crystal; symmetry; system; method; theoretical band-gap energy [eV]
ordered Ga0.375Al0.625As; No. 8; Cm configuration, 50% heteroatomic pairs; GGA-PBEsol; 0.98
TaWN2; No. 187; -; optB88-vdW; 0.00